## aluminum nitride (AlN), aluminum vacancy neighboring a boron substitutional on aluminum (V(Al)–B(Al)), charge -1, spin 1, about C1 symmetry, nucleus: Al with 4 N at 1.87 to 1.93 Å, 3.02 Å from the atom with the most spin
PBEsol on HSE06 geometries results
quadrupole coupling eQVzz/h of ²⁷Al: 5.42 MHz
net spin on the atom (in its Voronoi cell): 0.002 electrons